Computed values

| Formula | Case | Method | Remark | Result |
|---|---|---|---|---|
| pair of neutral Au and Bi atoms in vacuum | lowest state identified, atoms colliding head-on, vs. initial relative kinetic energy | scalar-relativistic PBE0 | not checked against measurements | distance of closest approach r0 at E = 300 eV 1.071 angstrom; distance of closest approach r0 at E = 1000 eV 0.812 angstrom; distance of closest approach r0 at E = 3000 eV 0.608 angstrom |
| pair of neutral Sc and Ga atoms in vacuum | lowest state identified, atoms colliding head-on, vs. initial relative kinetic energy | scalar-relativistic MP2 | not checked against measurements | distance of closest approach r0 at E = 1 eV 2.058 angstrom; distance of closest approach r0 at E = 3 eV 1.832 angstrom; distance of closest approach r0 at E = 10 eV 1.542 angstrom; distance of closest approach r0 at E = 30 eV 1.274 angstrom; distance of closest approach r0 at E = 100 eV 0.993 angstrom; distance of closest approach r0 at E = 300 eV 0.739 angstrom |
| an isolated pair of neutral Pd and Ta atoms | lowest electronic state found, head-on collision, by centre-of-mass energy | scalar-relativistic LDA | not checked against measurements; lacks spin-orbit coupling, which matters here | distance of closest approach r0 at E = 1 eV 1.727 angstrom; distance of closest approach r0 at E = 3 eV 1.676 angstrom; distance of closest approach r0 at E = 10 eV 1.557 angstrom; distance of closest approach r0 at E = 30 eV 1.390 angstrom; distance of closest approach r0 at E = 100 eV 1.164 angstrom |
| pair of neutral Mn and Os atoms in vacuum | lowest state identified, atoms colliding head-on, vs. initial relative kinetic energy | scalar-relativistic CCSD(T) | not checked against measurements; lacks spin-orbit coupling, which matters here | distance of closest approach r0 at E = 1 eV 1.821 angstrom; distance of closest approach r0 at E = 30 eV 1.276 angstrom; distance of closest approach r0 at E = 100 eV 1.056 angstrom |